At the r2SCAN level, the erbium palladium germanide ErPd2Ge (Pnma, #62) shows a crystallographic density Dx of 10.53 g/cm^3, a decomposition energy (negative if stable) of -12 meV per atom and a DOS(EF) of 0.30 per eV per atom.
According to r2SCAN, O at an interstitial site (O_{i}) in hafnium zirconium nitride HfZr2N4 (Cmcm, #63) has a relaxation volume of one O interstitial of 24.1 Å3 and a change in total cell magnetisation on addition of one oxygen atom of 0.00 Bohr magnetons.
At the r2SCAN level, a (2 1 0) slab of VFe2Be intermetallic (Fm-3m, #225) shows an E_vac − EF of 4.08 eV.
According to the study of a defect (r²SCAN+rVV10, against HSE06's band edges), Na at an interstitial site (Na_{i}) in InSiAs (Imm2, #44) has a formation energy of the defect with the Fermi level at mid-gap, under growth conditions that favour it of 1.15 eV and an interstitial formation energy at mid-gap (elemental reference) of 0.45 eV.
At the r2SCAN level, a (1 0 3) slab of zirconium niobium carbide ZrNb2C3 (Immm, #71) shows an E_vac − EF of 3.40 eV.
At the r2SCAN level, Dy5Zn3 intermetallic (P4/mmm, #123) shows an atomic volume of 24.8 Å3/atom.
According to r²SCAN+rVV10, a (3 3 1) slab of luzonite-type In0.75Ga0.25As (P-43m, #215) (remark: may be polar) has a surface energy σ of 0.88 J/m^2.
At the the study of adsorption in HSE06 (starting from r²SCAN's structures) level, the (10-14) surface of TiMoC2 (R-3m) shows a hydrogen adsorption energy calculated with the HSE06 hybrid functional of -0.06 eV, a HSE06 adsorption energy of OH of -0.322 eV and a HSE06-calculated ΔE_H* − ΔE_OH* of 0.26 eV.
At the HSE06 level, BaGeN2 (Pbca) shows an atomic volume of 15.7 Å3/atom.
According to HSEsol, Ba7SnAs16S32 (P1, #1) has a theoretical band gap of 2.48 eV.
At the r²SCANh level, the silver copper indium sulfide AgCu7In8S16 (I-4, #82) shows a theoretical band gap of 1.09 eV.
At the r2SCAN level, Ne at an interstitial site (Ne_{i}) in ordered NiGe0.125Si0.875 (P-1, #2) (remark: with the framework broken) shows an interstitial neon binding energy of -5.53 eV.
According to the study of doping limits (r²SCAN+rVV10, against HSE06's band edges), MgZn2Te2S (Imm2, #44) has an n-type doping limit below the conduction band minimum of 0.42 eV and an EF − EV at the p-type doping limit of -0.44 eV.
According to r²SCAN+rVV10, a (1 1 4) slab of InSn2Bi intermetallic (I-42d, #122) has a surface energy σ of 0.57 J/m^2.
According to RPBE, a (0 2 3) slab of Hf4BN2 (Cmcm, #63) (slab: large) has a DFT-RPBE adsorption energy E_ads of Cl of -2.88 eV.
According to the study of doping limits (r²SCAN, against HSE06's band edges), defect chalcopyrite CdAl2S4 (I-4) has an n-type doping limit below the conduction band minimum of 0.28 eV, an EF − EV at the p-type doping limit of 1.16 eV and a higher of the two doping limits, each measured into the gap from its band edge of 1.16 eV.
At the r²SCAN+rVV10 level, the (10-17) surface of Th2CN (R-3m) shows a surface energy σ of 1.42 J/m^2.
At the r2SCAN level, a (01-11) slab of Ir2Pd intermetallic (P-3m1, #164) shows an E_vac − EF of 5.37 eV.
At the r2SCAN level, KAu2Bi2 (I4/mmm) (no spin) shows an atomic volume of 29.6 Å3/atom.
At the r2SCAN level, the (211) surface of Ba3Ir4In4 (I-43m) shows a surface energy σ of 0.87 J/m^2.
At the r²SCAN+D4 level, NbWSeS3 (Pm, #6) shows a shear modulus of 33 GPa and a Young modulus of 82 GPa.
According to r2SCAN, orthorhombic perovskite CaHfO3 has a K0 of 170 GPa.
At the the study of a defect (r²SCAN+rVV10, against HSE06's band edges) level, Fe on the vanadium site (Fe_{V}) in vanadium oxide V2O5 (C2/m, #12) shows a formation energy of the defect with the Fermi level at mid-gap, under growth conditions that favour it of 2.40 eV.
According to r²SCAN+rVV10, Tb8Cu3Te16 (P1) has a crystallographic density Dx of 7.58 g/cm^3, a decomposition energy (negative if stable) of 13 meV per atom and a DOS(EF) of 0.06 per eV per atom.